| crystal | symmetry | system | functional | range of ⁵⁷Fe Mössbauer isomer shifts across sites [mm/s] | ⁵⁷Fe quadrupole splitting [mm/s] |
|---|---|---|---|---|---|
| Ba2FeO6Ti | No. 166 | element: Fe | r2SCAN | 0.82 | 0.14 |